Simulation summary

Formula & Symmetry & Case & Method & Remark & Work function change relative to the clean surface [eV] \\
\hline
hexagonal ruthenium & No. 194 & Co impurity on the (0001) surface, Co substituting for a step-edge Ru atom at the close-packed A step (square microfacet), one per 8.1 Å of step, unreconstructed vicinal (01-19) surface, alternating A and B steps, mean terrace width 10.5 Å & DFT-PBEsol & converged only to about 0.04 eV & 0.01 \\